{"compound": "amorphous mixed oxide of indium, gallium and zinc in the atomic proportions 5:1:6", "system": "In atom (bonded to 5 O; to 6 O without the defect; 2.69 Å from the defect) at an O vacancy holding two H (charge +2; as one H on metal and a hydroxyl; the missing O was bonded to 2 In and 1 Ga; nearest metals Ga at 1.8 Å, In at 2.3 Å, In at 2.4 Å, Zn at 3.4 Å and Zn at 3.7 Å)", "method": "HSE06 on r2SCAN geometries", "remark": "such values missed their lab check, which had only other elements; a learned potential made the glass", "quadrupole coupling C_Q of ¹¹⁵In [MHz]": 130}
{"compound": "reaction Al(N(CH3)2)2(Cp)* → Al(N(CH3)2)2* + (Cp)* on Al/Cu-terminated θ-CuAl2(101)", "method": "RPBE//rev-vdW-DF2", "remark": "the saddle has no imaginary mode on a rigid slab", "energy of the transition state relative to the gas-phase reactant [eV]": -0.19}
{"compound": "TaN", "space_group": "P-6m2", "system": "Ga on N's site", "method": "r2SCAN", "Bader charge of Ga [e]": -0.85, "magnetic moment of Ga [μB]": 0, "relaxation volume [Å³]": 13.6, "shortest Ga-Ta distance [Å]": 2.35, "shortest Ga-N distance [Å]": 2.94}
{"compound": "otherwise H-terminated Ge(001)-(2×1)", "system": "reaction Si2Cl6(g) → Si2Cl5* + Cl* (dissociative adsorption) at the two atoms of one dimer (bare Ge and bare Ge), 2.56 nm² supercell", "method": "transition-state theory on RPBE//r2SCAN+rVV10", "remark": "r2SCAN+rVV10 missed its lab check on barriers; a barrierless path may exist", "log10 of the rate of crossing the barrier in s⁻¹ (from the gas at 1 Torr, per free site, 300 °C)": -8.5, "log10 of the rate of crossing the barrier in s⁻¹ (from the gas at 1 Torr, per free site, 400 °C)": -7.2, "log10 of the rate of crossing the barrier in s⁻¹ (from the gas at 1 Torr, per free site, 500 °C)": -6.2}
{"compound": "InGaZnO4 (amorphous, quench rate = 3 K/ps)", "system": "In atom (bonded to 6 O; to 5 O without the defect; 3.68 Å from the defect) at an O vacancy (charge +2; the missing O was bonded to 3 Ga; nearest metals Ga at 1.6 Å, Ga at 2.1 Å, Ga at 2.7 Å, Ga at 2.7 Å and In at 3.2 Å)", "method": "r2SCAN", "remark": "such values missed their lab check, which had only other elements; a learned potential made the glass; includes a lasting rearrangement of the glass", "quadrupole coupling C_Q of ¹¹⁵In [MHz]": -193, "field-gradient asymmetry η": 0.21}
{"compound": "bare β-Ga2O3(010)", "system": "C atom (bonded to O and Mo; one of 5 alike) of intact adsorbed Mo(CO)6, coverage 0.73 per nm²", "method": "r2SCAN ΔSCF on r2SCAN+rVV10 geometries", "remark": "not checked against measurements; the surface is metastable, as it has a lower form", "initial-state part of the C 1s shift (relative to C bonded to O and Mo in gaseous hexacarbonylmolybdenum) [eV]": 1.10}
{"compound": "GaSb (F-43m) with Se on 6.25% of the Sb sites (1.1×10²¹ cm⁻³)", "system": "periodic array of neutral dopants, at the undoped r2SCAN+rVV10 lattice, no spin-orbit coupling", "method": "LAK on r2SCAN geometries", "remark": "the same calculation in HSE06 missed its lab check; the Fermi level is uncertain; the sampled k-points may miss some valleys", "Fermi level above the valence band edge [eV]": 1.239, "rise of the absorption edge [eV]": 0.533}
{"compound": "clean α-Al2O3(0001)", "system": "reaction AlCl3(NMe3)* + 3 H* (on O) → Al vacancy holding 3 H + AlCl3(NMe3)(g) at a top Al atom (originally bonded to 3 O), 1.37 nm² supercell", "method": "RPBE//r2SCAN+rVV10", "remark": "not checked against measurements; a state may be metastable", "desorption energy of the etch product [eV]": 0.52}